Crystal	Symmetry	System	Method	Result
MoPO4	Imma	-	r2SCAN+U	volume 13.7 Å³/atom
AlSi₄C₄N	P3m1	compare: mixture	PBEsol	volume in PBEsol 10.38 Å³ per atom; formation energy in PBEsol -0.480 eV per atom
TcVO₄	I4₁md	spin polarization neglected	r2SCAN+U	bulk modulus 273 GPa
Hg₂CuPtPd₂	P4mm	(103) face	r²SCAN	surface energy 1.13 J/m2